We ran r²SCAN on a near-interface Ge DB (three Ge back bonds) with extra O in GeO$_2$/Ge(001) (1.4 Å into the Ge from interface 2) (remark: one site in one model; shallow levels aren't counted; a lower structure may be missing; the passivant also bonds to other atoms) and found that its stable charge across the gap of Ge is -1 e.

When a germanium vacancy near the interface of HfO$_2$/SiO$_2$ on Si$_{0.75}$Ge$_{0.25}$(001) coherently strained to Si (7.3 Å into the Si0.75Ge0.25 from interface 4, the lower (001) face of Si0.75Ge0.25 against SiO2, at a site bonded to 1 Ge + 3 Si) is calculated with HSE (remark: one site in one model; the defect moves or rebonds away from this site; not converged with the cell's size; this method missed its lab check), the effective correlation energy U (charge -1) is 0.31 eV.

We ran a mean-field microkinetic model on optB88-vdW//rev-vdW-DF2 (worse than guessing on published processes) on thermal atomic layer deposition of MoSi$_2$ from MoF$_6$, followed by SiHCl$_3$ and then H$_2$, on the Si-terminated (112) surface of tetragonal MoSi$_2$ (doses: 10 Pa for 2 s then 100 Pa for 10 s then 100 Pa for 10 s, with 5 s purges) (remark: this model missed its lab check; saturation is unsure, as dense layers rebuild the surface; no growth of MoSi2, with solid MoF3 favoured; that may be false, as this functional puts deposition too far uphill) and found that its net Mo growth per cycle (300 °C) is 0.00 atoms/nm² and its net Si growth per cycle (300 °C) is -0.044 atoms/nm².

When an O atom (bonded to 2 In and 2 Ga at 1.84 to 2.43 Å) in amorphous indium gallium oxide with an atomic In:Ga ratio of 2:1 (defect-free, quenched sample 4) is calculated with HSE06 on r²SCAN geometries (remark: such values missed their lab check; a learned potential made the glass), the quadrupole coupling C_Q of ¹⁷O is 2.99 MHz.

We ran PBEsol on HSE06 geometries on Mg on Hf's site in HfO2 (Pca21) (charge -1, spin 1/2, about C1 symmetry, nucleus: Hf with 7 O at 2.02 to 2.26 Å, 2.26 Å from the atom with the most spin) (remark: this charge is never the stable one; the electron may be partly the host's own) and found that its net spin on the atom (in its Voronoi cell) is -0.009 electrons.

We ran HISS on a regular Si-Si bond near the SiO$_2$/Si(001) interface (model 2) (1.9 Å into the Si from interface 1, total charge 0, reaction: Si-Si + HCl → Si-Cl + H-Si) (remark: one path at one site in one model; not checked against measurements) and found that its forward barrier is 1.04 eV, its reverse barrier is 1.70 eV and its reaction energy (final less initial state) is -0.65 eV.

We ran RPBE//r²SCAN+rVV10 on the reaction H2S(g) → S(surface) + H2(g) on initially clean Al(100) after adsorption of 9.4 S atoms per nm² (1.27 nm² cell) (remark: r2SCAN+rVV10 missed its lab check; a rebuilt layer, which a real surface needn't reach) and found that its mean reaction energy (from zero up to this coverage) is -1.29 eV.

When Nb* on Si-terminated NbSi$_2$(10$\bar{1}$2) pre-covered with 9.8 Si nm⁻² (1.53 nm² cell) is calculated with rev-vdW-DF2 (remark: the surface itself rearranges), the shortest bond from adsorbate Nb to surface Si is 2.54 Å and the shortest bond from adsorbate Nb to surface Nb is 3.11 Å.

When the complex formed by the H interstitial and interstitial C in 4H-SiC (net spin 1 μB at charge 0 and 0 μB at charge -1, in a metastable form at charge -1) is calculated with r²SCAN (remark: such energies were too low in their lab check), the vertical photoionization energy (electron release from charge -1) is 0.61 eV, the vertical emission energy if radiative (hole capture at charge -1) is 2.00 eV and the vertical photoionization energy (hole release from charge 0) is 2.61 eV.

We ran HSE on an In atom (bonded to 5 O at 2.05 to 2.21 Å; 1.8 Å from the defect's centre; 1.4 Å into the amorphous InGaZnO4 from the interface) at a Ga vacancy with added H (charge -2; 1.1 Å into the amorphous InGaZnO4 from the interface) in a stack of a-SiO$_2$ on a-InGaZnO$_4$ (model 2) (remark: one small model of the interface; includes a wider rearrangement of the stack; atoms move off their sites) and found that its intrinsic-atomic-orbital (IAO) charge of In (ground state) is 1.25 e.

We ran HSE on the complex formed by Si-site Zr and O-site S in α-quartz SiO$_2$ (P3$_2$21, no. 154) (net spin 0 μB at charge 0 and 1 μB at charge -1) (remark: such values missed their lab check) and found that its relaxation energy (charge 0, from the geometry of charge -1) is 1.26 eV, its Huang Rhys factor (charge 0, from the geometry of charge -1) is 51, its effective phonon energy (charge 0, along the 0/-1 configuration coordinate) is 19 meV, its relaxation energy (charge -1, from the geometry of charge 0) is 1.14 eV, its Huang Rhys factor (charge -1, from the geometry of charge 0) is 41 and its effective phonon energy (charge -1, along the 0/-1 configuration coordinate) is 21 meV.

When an O atom (bonded to 3 Al at 1.73 to 1.82 Å; 3.3 Å from the defect's centre; 4.1 Å into the amorphous Al2O3 from the interface) at an O vacancy with 2 N in place of 2 O beside it (charge +5; spin moment 1 μB; 0.9 Å into the amorphous Al2O3 from the interface) in a stack of bilayer of a-Al$_2$O$_3$ on top of a-InGaZn$_4$O$_7$ is calculated with PBEsol ΔSCF on HSE06 geometries (remark: atoms' shifts narrowly missed their lab check; one small model of the interface; includes a wider rearrangement of the stack; atoms move off their sites), the initial-state part of the O 1s shift (relative to the same atom without the defect) is 2.33 eV and the final-state (screening) part of the O 1s shift (relative to the same atom without the defect) is 0.05 eV.